compound	symmetry	functional	result
BaBe(PO4)F	Cc	r²SCAN with the gap of HSE06, with independent particles	highest principal refractive index at 1310 nm 1.64
Sr4HfTi3O12	Cmmm	r²SCAN+rVV10	formation energy -3.55 eV/atom